First-principles data

KCaClBr2 in Cmcm by PET-MAD-S 1.6 (machine-learned potential) → min. optical phonon freq. at Γ (imag. as negative) 44.61 cm^-1